Computed values

Task: estimate the DFT (r2SCAN) result for infinite-layer LaNiO$_2$.
Answer: average C$_{abs}$/V of a small sphere in water (λ = 400–700 nm) 9.8 μm² per μm³

Task: estimate the hybrid DFT (HSE06) result for Ba1 F5 N1 W1 [Pna2$_1$].
Answer: calculated energy band gap 4.66 eV

Q: What does DFT (r2SCAN) give for La2 S5 Sn1 [Pbam]?
A: The bulk modulus is 78 GPa.

Q: What does DFT (r2SCAN) give for Ba1 Ge1 Sn1 [P2$_1$/c]?
A: The formation energy per atom is -0.62 eV atom⁻¹.

Task: estimate the DFT (r2SCAN) result for Ca1 H1 Mn1 N1 [P2$_1$/m].
Answer: rigidity modulus 52 GPa and Young's modulus 130 GPa

Q: What does a learned potential give for Ga2 Sb4 Si1 Zn1 [I$\bar{4}$2m] (pair: Ga Zn)?
A: The energy cost of the most favorable two-atom site exchange from a machine learning interatomic potential, in cells relaxed by that potential and not by DFT is 0.22 eV and the lowest alternative site-ordering energy with the crystal as zero, by MLIP on cells optimised with the MLIP and not DFT (smallest cells, or any cell when clearly below zero) is 6 meV/atom.

Task: estimate the G₀W₀@r2SCAN result for Se4 Y3 [C2/m] (start: r²SCAN).
Answer: G0W0 electron lifetime at 2 eV 3.2 fs, G₀W₀ IMFP for 2 eV electrons 1.2 nm and G₀W₀ IMFP for 5 eV electrons 0.7 nm

Task: estimate the hybrid DFT (HSE06) result for C1 Cs1 O4 Sc1 [P$\bar{6}$2m].
Answer: calculated E$_g$ (direct) 5.24 eV and calculated SOC-corrected band gap 5.22 eV

Q: What does hybrid DFT (HSE06) give for K1 Nb1 Te2 [P$\bar{6}$m2]?
A: The calculated energy band gap is 1.05 eV.

Q: What does DFT (r2SCAN) give for Ho2 Pt1 [Pnma]?
A: The V/N is 24.2 Å3/atom.

Task: estimate the hybrid DFT (HSE06) result for Cl4 Ga2 O1 [P$\bar{1}$].
Answer: calculated energy band gap 4.64 eV

Task: estimate the r2SCAN+rVV10 result for ordered TiSe$_{0.5}$S$_{1.5}$ [P$\bar{3}$m1].
Answer: formation energy per atom -1.46 eV atom⁻¹

Q: What does DFT (LDA) give for the Os3 Sc2 W1 (20$\bar{2}$1) surface [P6$_3$/mmc]?
A: The E$_{surf}$ is 2.90 J/m^2.

Q: What does r2SCAN+rVV10 give for Cd1 Pb3 S4 [Pm$\bar{3}$m]?
A: The rigidity modulus is 32 GPa and the Young's modulus is 83 GPa.

Q: What does DFT (r2SCAN) give for B4 Mg1 Nb1 [Pmma]?
A: The formation energy per atom is -0.53 eV atom⁻¹.

Task: estimate the anisotropic Eliashberg theory in r2SCAN result for As3 B4 Si1 [P$\bar{4}$3m] (spin-orbit: if heavy).
Answer: superconducting transition temperature from anisotropic Eliashberg theory in r2SCAN, including any correction for spin-orbit coupling 1.0 K